{"formula": "tetragonal NiPt2Co3Fe6", "sg": "P4mm, no. 99", "case": "Ir_{Co} defect (14-fold site), 16.7% Ir-doped", "xc": "DFT (PBEsol)", "N(E) within ~0.4 eV of EF [states/eV per atom]": 1.015, "spin polarisation near the Fermi level [%]": -40.13, "total magnetization of the cell [μ_B]": 43.74, "largest on-site spin moment [μ_B]": 2.910}
{"formula": "monoclinic Fe8TiY3", "sg": "Cm, no. 8", "case": "Ni_{Fe} defect (site 2 of 4), 1 out of 24", "xc": "DFT (PBEsol)", "remark": "doubtful", "N(E) within ~0.4 eV of EF [states/eV per atom]": 0.937, "spin polarisation near the Fermi level [%]": -14.03, "total magnetization of the cell [μ_B]": 33.93, "largest on-site spin moment [μ_B]": 1.854}
{"formula": "D019 yttrium trialuminide", "xc": "DFT-LDA", "N(E) within ~0.4 eV of EF [states/eV per atom]": 0.336}
{"formula": "trigonal Mg2EuSb2", "sg": "P-3m1, no. 164", "case": "As_{Sb} defect, 16.7% As-doped", "xc": "HISS", "N(E) within ~0.4 eV of EF [states/eV per atom]": 0.001, "total magnetization of the cell [μ_B]": 21, "largest on-site spin moment [μ_B]": 6.995}
{"formula": "monoclinic Zn5PtLa6", "sg": "C2/m, no. 12", "case": "neutral Zn_{i} defect, 36 atoms/cell", "xc": "DFT (r2SCAN)", "N(E) within ~0.4 eV of EF [states/eV per atom]": 0.779}
{"formula": "tetragonal PtCo2Fe13", "sg": "P4/mmm, no. 123", "case": "Ni_{Fe} defect (site 4 of 4), 7.69% Ni-doped", "xc": "hybrid DFT (HSE06)", "N(E) within ~0.4 eV of EF [states/eV per atom]": 0.304, "spin polarisation near the Fermi level [%]": -16.61, "total magnetization of the cell [μ_B]": 40.57, "largest on-site spin moment [μ_B]": 3.213}
{"formula": "tetragonal Ru4Nb4CN3", "sg": "I4mm, no. 107", "xc": "DFT (PBEsol)", "N(E) within ~0.4 eV of EF [states/eV per atom]": 0.677, "VRH shear modulus G [GPa]": 165.3, "E_VRH [GPa]": 420.3, "largest normal-mode wavenumber at the simulation cell's Brillouin-zone center [1/cm]": 695.2, "ΔE_mix vs. P4/nmm NbRuN and P4/nmm NbRuC [meV atom⁻¹]": 1.794, "ν_VRH": 0.272}
{"formula": "rhombohedral Hf2AsP", "sg": "R3m, no. 160", "xc": "DFT (PBEsol)", "N(E) within ~0.4 eV of EF [states/eV per atom]": 0.191}
{"formula": "Ir4NbSn7", "sg": "Fd-3m", "case": "far pair", "xc": "AM05", "remark": "doubtful", "N(E) within ~0.4 eV of EF [states/eV per atom]": 0.445}
{"formula": "rhombohedral Ir3VY2", "sg": "R-3m, no. 166", "case": "neutral Vac_{V} defect, 24 atoms/cell", "xc": "hybrid DFT (HSE06)", "N(E) within ~0.4 eV of EF [states/eV per atom]": 0.403}
{"formula": "tetragonal AgPd4La2Sb3", "sg": "P-4m2, no. 115", "case": "neutral V_{Sb} defect (4-fold site), 30 atoms/cell", "xc": "DFT (r2SCAN)", "N(E) within ~0.4 eV of EF [states/eV per atom]": 0.496}
{"formula": "rhombohedral Al2AsSb", "sg": "R-3m, no. 166", "case": "Sn_{Sb} defect, 1 out of 13", "xc": "MS1", "N(E) within ~0.4 eV of EF [states/eV per atom]": 0.335}
{"formula": "hexagonal Zn6Mg6Ca", "sg": "P6/mmm, no. 191", "case": "Cd_{Mg} defect (15-fold site), 1 out of 18", "xc": "r²SCAN+SOC", "N(E) within ~0.4 eV of EF [states/eV per atom]": 0.287}
{"formula": "cubic InV4Nb", "sg": "F-43m, no. 216", "xc": "DFT (PBEsol)", "N(E) within ~0.4 eV of EF [states/eV per atom]": 1.232}
{"formula": "trigonal Al3Pt2", "sg": "P-3m1, no. 164", "xc": "DFT (PBEsol)", "N(E) within ~0.4 eV of EF [states/eV per atom]": 0.185}
{"formula": "tetragonal Ti4Hf3N7", "sg": "I4mm, no. 107", "case": "Zr_{Ti} defect (site 4 of 4), 25% Zr-doped", "xc": "hybrid DFT (HSE06)", "N(E) within ~0.4 eV of EF [states/eV per atom]": 0.288}
{"formula": "cubic GaTa6Sb", "sg": "Pm-3, no. 200", "case": "neutral V_{Ta} defect, 32 atoms/cell", "xc": "r²SCAN+SOC", "N(E) within ~0.4 eV of EF [states/eV per atom]": 0.836}
{"formula": "TaNbRu4Co2", "sg": "Pmm2", "case": "Zr substituting for Ta, 1 in 4", "xc": "hybrid DFT (HSE06)", "N(E) within ~0.4 eV of EF [states/eV per atom]": 0.723}
{"formula": "tetragonal IrTaSr", "sg": "P4/nmm, no. 129", "xc": "vdW-DF-cx", "N(E) within ~0.4 eV of EF [states/eV per atom]": 0.752}
{"formula": "tetragonal In3AuBa", "sg": "I4mm, no. 107", "case": "neutral V_{In} defect (5-fold site), 25 atoms/cell", "xc": "r²SCAN+D4", "N(E) within ~0.4 eV of EF [states/eV per atom]": 0.451}
{"formula": "L12 Rh3Ti", "case": "Sb_{Rh} defect, 1 out of 24", "xc": "TM", "N(E) within ~0.4 eV of EF [states/eV per atom]": 0.761}
{"formula": "monoclinic Pb8Pd7", "sg": "P2/m, no. 10", "xc": "DFT-LDA", "N(E) within ~0.4 eV of EF [states/eV per atom]": 0.490}
{"formula": "tetragonal Rh5FeTi2B2", "sg": "P4/mbm, no. 127", "xc": "HSE12", "N(E) within ~0.4 eV of EF [states/eV per atom]": 0.207, "spin polarisation near the Fermi level [%]": -30.99, "largest on-site spin moment [μ_B]": 3.538}
{"formula": "Y2ScIrGa3Ge2", "sg": "Amm2", "xc": "DFT-LDA", "N(E) within ~0.4 eV of EF [states/eV per atom]": 0.324}